Task: estimate the r2SCAN on HSE06 geometries result for Ca_Ga in wurtzite GaN in P6_3mc, No. 186 (charge +1, spin 1, about Cs symmetry, nucleus: Ga with 4 N at 1.91 to 1.98 Å, 1.98 Å from the atom with the most spin, mean of 2 alike) (remark: the isotropic part lacks core polarization; in a test radical the isotropic part was over 25% off the all-electron value).
Answer: isotropic hyperfine parameter a(⁶⁹Ga) -43.3 MHz and ⁶⁹Ga anisotropic hyperfine parameter b (A∥ = a + 2b) 0.73 MHz

Task: estimate the DD-PBE0 on HSE06 geometries result for Ga on As's site next to Zn on Ga's site in zinc-blende GaAs in F-43m (charge 0, spin 1/2, about Cs symmetry, nucleus: Ga with 4 As at 2.45 to 2.46 Å, 6.16 Å from the atom with the most spin, mean of 2 alike) (remark: probably depends on the cell's size; the isotropic part lacks core polarization).
Answer: isotropic hyperfine parameter a(⁶⁹Ga) 11.2 MHz and ⁶⁹Ga anisotropic hyperfine parameter b (A∥ = a + 2b) 5.65 MHz

Q: What does r2SCAN on HSE06 geometries give for Se on O's site in beta-Ga2O3 in C2/m (charge +1, spin 1/2, on the O site with 3 Ga at a mean 1.91 Å, about C1 symmetry, nucleus: Ga with 4 O at 1.82 to 1.88 Å, 2.99 Å from the atom with the most spin) (remark: this charge is never the stable one; the isotropic part lacks core polarization; in a test radical the isotropic part was over 25% off the all-electron value)?
A: The isotropic hyperfine parameter a(⁶⁹Ga) is -36.4 MHz and the ⁶⁹Ga anisotropic hyperfine parameter b (A∥ = a + 2b) is -0.91 MHz.

Task: estimate the HSE06 result for Au_Ga in cubic GaP (charge +1, spin 3/2, about Td symmetry, nucleus: Ga with 4 P at 2.36 Å, 7.7 Å from the atom with the most spin, mean of 12 alike) (remark: the ground state is unsure; the isotropic part lacks core polarization).
Answer: isotropic hyperfine parameter a(⁶⁹Ga) 0.68 MHz and ⁶⁹Ga anisotropic hyperfine parameter b (A∥ = a + 2b) 0.63 MHz